Calculated properties

flat-layered hexagonal phase of ZnO, with out-of-plane buckling not allowed, ε$_{xx}$ = ε$_{yy}$ = +2% referred to the wurtzite phase's (0001) plane by DFT-LDA (remark: not checked against measurements) => lattice constant a 3.251 Å, lattice constant c 4.657 Å